the Sb-for-Si substitution at the coincidence interface of Ta-terminated TaN(0001) (WC structure type) on Pnma NiSi(010) (one solute atom per 1.42 nm², matched at 5:19 surface cells, rotated by 7.4°, TaN strained by 3.5% and -3%) was studied in r²SCAN (remark: not checked against measurements; an idealized interface, with no sites tried inside the TaN), where its segregation energy from a substitutional site in bulk NiSi (negative if bound) (most stable site) equals -0.42 eV.
Sn substituting for Ni at the (011) twin boundary in MnP-type NiSi (substituting on the most open Ni site, one solute atom per 0.66 nm²) was studied in r²SCAN (remark: not checked against measurements), where its segregation energy from a substitutional site in bulk NiSi (negative if bound) equals -0.93 eV.